Task: estimate the PBE result for cubic LiMnCoGe (F-43m, No. 216).
Answer: formation energy -0.19 eV/atom

Task: estimate the r2SCAN result for orthorhombic ZrAu4 (Pnma, No. 62).
Answer: formation energy -0.46 eV/atom

Task: estimate the r2SCAN result for Hf3RhIr2Al3 (P-62m).
Answer: formation energy -0.98 eV/atom

Task: estimate the r2SCAN result for trigonal KLiGeF6 (P312, No. 149).
Answer: formation energy -2.98 eV/atom

Q: What does r2SCAN give for CaRhGe (Pnma)?
A: The formation energy is -0.80 eV/atom.

Q: What does r2SCAN+rVV10 give for NaTe (P42/mnm)?
A: The formation energy is -0.74 eV/atom.
In the lab, NaTe (phase not stated) shows a formation enthalpy of -0.8981 eV/atom.

Q: What does r2SCAN give for hexagonal GdNiGa (P-62m, No. 189)?
A: The formation energy is -0.58 eV/atom.

Q: What does r2SCAN give for KMgAl2P3 (P42/mmc)?
A: The formation energy is -0.68 eV/atom.

Q: What does r2SCAN give for RbKBi2O4 (C2)?
A: The formation energy is -1.47 eV/atom.

Q: What does PBE give for orthorhombic GdScO3 (Pnma, No. 62)?
A: The formation energy is -3.49 eV/atom.

Task: estimate the r2SCAN result for cubic NaPrPtSn (F-43m, No. 216).
Answer: formation energy -0.77 eV/atom

Q: What does r2SCAN give for hexagonal Hg3AsS4F (P6_3mc, No. 186)?
A: The formation energy is -0.44 eV/atom.

Task: estimate the r2SCAN+rVV10 result for Li2CdSnS4 (Pmn21).
Answer: formation energy -1.01 eV/atom

Q: What does r2SCAN+rVV10 give for tetragonal BaMg5Sb4 (I-4, No. 82) (spin polarization neglected)?
A: The formation energy is -0.66 eV/atom.

Task: estimate the r2SCAN result for hexagonal KMgP (P6_3/mmc, No. 194) (spin polarization neglected).
Answer: formation energy -0.66 eV/atom

Q: What does r2SCAN give for hexagonal Y3PtIn5 (P-62m, No. 189) (spin polarization neglected)?
A: The formation energy is -0.79 eV/atom.